When a (101) slab of Nb-Pd compound Nb3Pd2 (space group I4/mmm, #139) (11.0 Å thick layer) is calculated with optB88-vdW (remark: doubtful: it includes the strain energy of another functional's geometry), the surface energy is 2.41 J/m².

When a (010) slab of scandium zinc selenide (Sc6ZnSe5) (space group C2/m, #12) (11.4 Å thick layer) is calculated with PET-OMat-S (machine-learned potential), the surface energy is 0.78 J/m².

We ran MS-PBEl on the (100) surface of BiBO3 (space group P21/c) (12.4 Å film) (remark: doubtful: it includes the strain energy of another functional's geometry) and found that its surface energy is 0.16 J/m².

When the (010) surface of SrPd2Al (space group Pmmn) (10.3 Å film) is calculated with PET-MAD-S 1.6 (machine-learned potential), the surface energy is 1.19 J/m².

When a (110) slab of Mo-Ir compound MoIr (space group P4/mmm, #123) (9.7 Å thick layer) is calculated with r²SCAN, the surface energy is 3.39 J/m².

We ran PBEsol on a (100) slab of Ca-Pd-Cu compound Ca2Pd2Cu (space group Fdd2, #43) (4.8 Å thick layer) and found that its surface energy is 1.17 J/m².

When a (100) slab of Ca-Sc-Pt-Al compound CaScPt2Al (space group I-4m2, #119) (12.5 Å thick layer) is calculated with HSEsol (remark: doubtful: it includes the strain energy of another functional's geometry), the surface energy is 1.25 J/m².

We ran PBEsol on a (001) slab of IrPTe (space group P21/c, #14) (6.0 Å thick layer) and found that its surface energy is 1.03 J/m².

When the (10-10) surface of BaRhPt2Ga4 (space group R-3m) (6.1 Å film) is calculated with r²SCAN+SOC (remark: doubtful: it includes the strain energy of another functional's geometry), the surface energy is 1.17 J/m².

When a (11-20) slab of zinc molybdenum nitride (ZnMoN2) (space group P63mc, #186) (5.8 Å thick layer) is calculated with r²SCAN, the surface energy is 2.63 J/m².

When a (110) slab of tantalum ruthenium silicide (TaRu5Si4) (space group P4/mmm, #123) (8.2 Å thick layer) is calculated with HISS (remark: doubtful: it includes the strain energy of another functional's geometry), the surface energy is 2.37 J/m².

We ran WC on a (001) slab of zirconium titanium carbide (Zr2Ti2C3) (space group C2/m, #12) (10.5 Å thick layer) (remark: doubtful: it includes the strain energy of another functional's geometry) and found that its surface energy is 2.27 J/m².

When a (110) slab of Mg-Sc-Ni compound MgSc3Ni2 (space group P4/mmm, #123) (8.9 Å thick layer) is calculated with HSE06 (remark: doubtful: it includes the strain energy of another functional's geometry), the surface energy is 1.20 J/m².

We ran HSE06 on the (100) surface of LaCuCoP2 (space group I-4m2) (7.9 Å film) (remark: doubtful: it includes the strain energy of another functional's geometry) and found that its surface energy is 1.13 J/m².

We ran PET-OMAD-S (machine-learned potential) on a (010) slab of Rh3GeBi2 (space group Cmc21, #36) (10.1 Å thick layer) (remark: doubtful: the cell, or its vacuum, may be too small for this result) and found that its surface energy is 0.98 J/m².

We ran AM05 on the (10-11) surface of Cu3Si2 (space group R-3m) (9.3 Å film) (remark: doubtful: it includes the strain energy of another functional's geometry) and found that its surface energy is 1.59 J/m².

When a (100) slab of UPAs (space group P4/nmm, #129) (3.8 Å thick layer) is calculated with MACE-MPA-0 (machine-learned potential), the surface energy is 1.09 J/m².

We ran vdW-DF2 on a (100) slab of Mn-Au-Zn compound MnAuZn2 (space group I-4m2, #119) (4.0 Å thick layer) (remark: doubtful: it includes the strain energy of another functional's geometry) and found that its surface energy is 1.03 J/m².

When a (100) slab of Ti-V-Ir compound Ti4VIr3 (space group I4/mmm, #139) (4.3 Å thick layer) is calculated with r²SCAN+SOC (remark: doubtful), the surface energy is 2.10 J/m².

When a (110) slab of Ta-Cu-Al compound TaCu2Al (space group P4mm, #99) (6.0 Å thick layer) is calculated with WC (remark: doubtful: it includes the strain energy of another functional's geometry), the surface energy is 2.34 J/m².

When the (100) surface of Ag2Al (space group P4/nmm) (8.6 Å film) is calculated with MS-PBEl (remark: doubtful: it includes the strain energy of another functional's geometry), the surface energy is 0.98 J/m².

We ran r²SCAN on the (110) surface of Sc5GeTe4 (space group I4/m) (12.9 Å film) and found that its surface energy is 0.54 J/m².

We ran PET-OMat-S (machine-learned potential) on the (101) surface of Ni2AuSn (space group I4/mmm) (4.4 Å film) and found that its surface energy is 0.92 J/m².

We ran HSE06 on the (101) surface of Ir3Ge (space group I4/mcm) (6.6 Å film) (remark: doubtful: it includes the strain energy of another functional's geometry) and found that its surface energy is 2.22 J/m².

When a (100) slab of rubidium potassium platinum telluride (RbKPtTe2) (space group Imm2, #44) (8.0 Å thick layer) is calculated with vdW-DF2 (remark: doubtful: it includes the strain energy of another functional's geometry), the surface energy is 0.62 J/m².

When a (100) slab of BaH2TeO2F4 (space group Pmn21, #31) (8.2 Å thick layer) is calculated with rMS-RPBEl (remark: doubtful: it includes the strain energy of another functional's geometry), the surface energy is 0.06 J/m².

When a (100) slab of potassium silver telluride (KAg3Te2) (space group C2/m, #12) (15.7 Å thick layer) is calculated with TM (remark: doubtful: it includes the strain energy of another functional's geometry), the surface energy is 0.49 J/m².

We ran HSE06 on a (101) slab of iron silicide (Fe8Si) (space group I4/mmm, #139) (12.5 Å thick layer) (remark: doubtful: it includes the strain energy of another functional's geometry) and found that its surface energy is -0.88 J/m².

We ran HSEsol on the (110) surface of Mg4La2PtAg (space group Amm2) (9.7 Å film) (remark: doubtful: it includes the strain energy of another functional's geometry) and found that its surface energy is 1.21 J/m².

We ran r²SCAN on a (10-11) slab of hafnium sulfide (Hf2S) (space group P63/mmc, #194) (11.2 Å thick layer) and found that its surface energy is 2.02 J/m².

We ran HSE06 on a (001) slab of LaAsP (space group P21/c, #14) (10.1 Å thick layer) (remark: doubtful: it includes the strain energy of another functional's geometry) and found that its surface energy is 1.03 J/m².

When a (10-10) slab of gold bismuth antimonide (AuBi2Sb) (space group R-3m, #166) (7.4 Å thick layer) is calculated with HISS (remark: doubtful: it includes the strain energy of another functional's geometry), the surface energy is 0.30 J/m².